Calculated properties

compound; space group; system; theory; remark; result
Ga-site vacancy close to the Al2O3/In0.5Ga0.5As(001) interface (As-terminated substrate); -; 2.4 Å into the In0.5Ga0.5As from interface 2, the lower As-terminated (001) face of In0.5Ga0.5As against Al2O3, at a site bonded to 4 As, Fermi level at the VBM of In0.5Ga0.5As, against α-Ga; HISS; "one site in one model; not converged with the cell's size; a hybrid's energy for a metal is a doubtful reference; not checked against measurements"; "E_form(q = -2) 4.96 eV; E_form(q = -3) 5.96 eV"
CHCCO(ads) on Rh(100); -; -; rev-vdW-DF2; this method missed its lab check; formation energy w.r.t. CH4(g) + H2O(g) + H2(g) 3.37 eV
SiBrI2 adsorbed on Mo/Si-terminated tetragonal MoSi2(110); -; -; r2SCAN+rVV10//rev-vdW-DF2; "the same calculation in rev-vdW-DF2 missed its lab check; some starts fell apart, so it may be short-lived"; E_f (vs. HBr(g), SiH4(g), HI(g), H2(g)) -4.93 eV
hydrogen interstitial defect in a-In-Si-O, In/Si = 14/1; -; average over sites, Fermi energy at the conduction band bottom, with respect to ½H2; HSE06 (relaxed in HSE06); "a learned potential made the glass; not checked against measurements"; "E_form, charge state +1 -1.23 eV; formation energy E_form at net charge -1, using only hydride-type structures at net charge -1 1.55 eV"
nitrogen on the oxygen site near the interface of a-SiO2 on a-InGaZnO4; -; 2.5 Å into the amorphous InGaZnO4 from interface 1, at a site bonded to 1 Ga + 1 In + 1 Zn, Fermi level at the VBM of amorphous InGaZnO4, against N2 molecules and O2 molecules; HISS; "one site in one model; includes a wider rearrangement of the stack; not converged with the cell's size; not checked against measurements"; "E_form(q = +2) -0.03 eV; E_form(q = +1) 3.04 eV"
cyclo[CH(SiCl)CHCHCHCH]* on Si/Ti-terminated Ti5Si3(0001); -; -; RPBE//rev-vdW-DF2; "the same calculation in rev-vdW-DF2 missed its lab check; the program warned about an electronic state; some starts fell apart, so it may be short-lived"; E_f (vs. HCl(g), SiH4(g), CH4(g), H2(g)) 5.45 eV
atomic O on Ir(111) pre-covered by 1,1,1,5,5,5-hexafluoropentane-2,4-dionate at 1.9 per nm²; -; 1.61 nm² cell, hfac: hexafluoroacetylacetonate; optB88-vdW//rev-vdW-DF2; the same calculation in rev-vdW-DF2 missed its lab check on clean surfaces; ΔE_form (ref. H2O(g) and H2(g)) 0.53 eV
adsorbed CoCl on the silicon-terminated (111) surface of CoSi2 already bearing 5.4 CH3 per square nanometer; -; periodic surface cell of 1.12 square nanometres; optB88-vdW//rev-vdW-DF2; "the same calculation in rev-vdW-DF2 missed its lab check on clean surfaces; the surface itself rearranges"; "formation energy with Co(s), HCl(g) and H2(g) as reference states -1.53 eV; weakening of adsorption relative to the clean surface (positive if weaker) -0.36 eV"
interstitial molecular O2 in amorphous gallium zinc oxide (Ga:Zn = 1:1); -; mean for sites next to voids, Fermi energy at the conduction band edge, with respect to gaseous O2; DFT-r2SCAN; "a learned potential made the glass; not checked against measurements, and a related check on crystals missed; without dispersion"; "E_form, charge state 0 0.53 eV; E_form, charge state -1 -0.18 eV; E_form, charge state -2 -0.83 eV"
interstitial Cl in amorphous In-Ga-Zn oxide (In:Ga:Zn = 2:1:1); -; at a site where it rests at charge -1 as a chloride ion, with Cl bonded to Zn at 2.42 Å, In at 2.55 Å, Zn at 2.69 Å, Fermi level at the conduction band minimum, against ½Cl2; DFT-r2SCAN; "a learned potential made the glass; not checked against measurements; one site in one model"; E_form, charge state -1 -1.02 eV
NH2NH adsorbed on Pt(111); -; -; r2SCAN+rVV10//rev-vdW-DF2; the same calculation in rev-vdW-DF2 missed its lab check; ΔE_form (ref. NH3(g) and H2(g)) 0.65 eV
substitutional Ga on the Si site near the interface of Si3N4 on the polar faces of Al0.25Ga0.75N; -; 4.0 Å into the amorphous Si3N4 from interface 1, the metal face, (0001), of Al0.25Ga0.75N against Si3N4, at a site bonded to 4 N, Fermi level at the VBM of Al0.25Ga0.75N, against α-Ga and Si; DFT-r2SCAN; "one site in one model; its rebonding leaves an atom further out short of a bond; not checked against measurements"; E_form(q = +1) 3.77 eV
self-trapped holes (a peroxide at charge +2) in amorphous In-Ga-Zn oxide (In:Ga:Zn = 2:3:1); -; localized within a few Å of a VBM O site, initially bonded to Ga (1.90 Å), Zn (1.96 Å) and In (2.09 Å), E_F = E_CBM, vs. the perfect film; HSE06 (relaxed in HSE06); "a learned potential made the glass; not checked against measurements, and a related check on crystals missed; one site in one model"; E_form, charge state +2 3.18 eV
Ru(cyclo[C(CHCH3)CHCHCHCH]) adsorbed on Ru/Si-terminated CsCl-type RuSi(110) precovered with 12.3 Si per nm²; -; periodic surface cell of 0.97 square nanometres; RPBE//rev-vdW-DF2; "the same calculation in rev-vdW-DF2 missed its lab check on clean surfaces; the surface itself rearranges"; "formation energy with Ru(s), CH4(g) and H2(g) as reference states 8.44 eV; weakening of adsorption relative to the clean surface (positive if weaker) -0.59 eV"
HCOO adsorbed on Mo(321) precovered with 2.7 CH2CHCH2 per nm²; -; 1.11 nm² cell; RPBE//rev-vdW-DF2; the same calculation in rev-vdW-DF2 missed its lab check on clean surfaces; "formation energy w.r.t. H2O(g) + CH4(g) + H2(g) 0.91 eV; weakening of adsorption relative to the clean surface (positive if weaker) 0.64 eV"
CF3C(O)CHC(CF2)OH adsorbed on Al/Cu-terminated η2-CuAl(001) (axes b < c < a); -; -; RPBE//rev-vdW-DF2; "the same calculation in rev-vdW-DF2 missed its lab check; some starts fell apart, so it may be short-lived"; E_f (vs. H2O(g), CH4(g), HF(g), H2(g)) 10.30 eV
interstitial H near the interface of amorphous Al2O3 on SnO(001); -; 4.9 Å into the amorphous Al2O3 from interface 2, bonded to 1 O at charge +1, bonded to 2 Al at charge -1, Fermi level at the VBM of SnO, against H2 molecules; r2SCAN+rVV10; "one site in one model; its depth differs with its charge; not checked against measurements"; E_form(q = -1) 1.04 eV
substitutional N on the O site near the interface of SiO2 on the polar faces of Al0.25Ga0.75N; -; 1.3 Å into the amorphous SiO2 from interface 1, the metal face, (0001), of Al0.25Ga0.75N against SiO2, at a site bonded to 1 Ga + 2 Si, Fermi level at the VBM of Al0.25Ga0.75N, against N2 molecules and O2 molecules; DFT-HSE06; "one site in one model; not checked against measurements"; "E_form(q = +1) 4.08 eV; E_form(q = 0) 4.31 eV; E_form(q = -1) 5.95 eV"
adsorbed SiH2CH3 on tetragonal WSi2(112) (Si termination, Si precoverage 14.5 nm⁻²); -; periodic surface cell of 1.24 square nanometres; RPBE//rev-vdW-DF2; "the same calculation in rev-vdW-DF2 missed its lab check on clean surfaces; the search may have missed a lower arrangement of the layer"; formation energy w.r.t. CH4(g) + SiH4(g) + H2(g) -0.07 eV
SiHCl2 adsorbed on Si-terminated C54-TiSi2(111) precovered with 1.7 C6H6 per nm²; -; 1.82 nm² cell; optB88-vdW//rev-vdW-DF2; the same calculation in rev-vdW-DF2 missed its lab check on clean surfaces; formation energy w.r.t. HCl(g) + SiH4(g) + H2(g) -2.65 eV
surface-bound CH2C(CH2)NH on aluminum-terminated NiAl(100); -; -; optB88-vdW//rev-vdW-DF2; the same calculation in rev-vdW-DF2 missed its lab check; formation energy w.r.t. CH4(g) + NH3(g) + H2(g) 0.72 eV
aluminum; Fm-3m; neutral Al vacancy; DFT-r2SCAN; not checked against measurements; defect formation energy, ΔE_f 0.73 eV
CH2CHCH2 adsorbate on the N/Ti-terminated TiN(100) facet; -; -; optB88-vdW//rev-vdW-DF2; the same calculation in rev-vdW-DF2 missed its lab check; ΔE_form (ref. CH4(g) and H2(g)) 2.32 eV
Rh(Me-amd) adsorbed on Si-terminated MnP-type RhSi(011) (axes b < a < c) precovered with 15.2 Si per nm²; -; 1.58 nm² cell, Me-amd: N,N'-dimethylacetamidinate; RPBE//rev-vdW-DF2; the same calculation in rev-vdW-DF2 missed its lab check on clean surfaces; "E_form using solid Rh and CH4, NH3 and H2 gases as references 3.44 eV; weakening of adsorption relative to the clean surface (positive if weaker) -1.36 eV"